Simulation summary

When TiSiC2 [P3m1, No. 156] is calculated with PBEsol, the static dielectric constant is 20.